At the r2SCAN+rVV10 level, a polar o-phase (Pca21) Hf₀.₅Zr₀.₅O₂ (001) film with 6 layers of metal ions and vacuum on both sides (polar axis c, Hf and Zr in alternate planes, with 1 × (O²⁻ added on the positive face and O²⁻ taken off on the negative face) per 26 Å² cell, faces named by its polarization as cut) (remark: not checked against measurements; the film left that phase as it relaxed, and what it became depends on the search) shows an excess stress per surface in the direction of the 5.04 Å cell edge (positive values tensile) of 0.97 N/m, an excess in-plane normal force per unit width per face perpendicular to the 5.04 Å cell edge (positive in tension) of 4.56 N/m and a magnitude of the excess stress σ_xy per face (x along the 5.04 Å cell edge) of 5.53 N/m.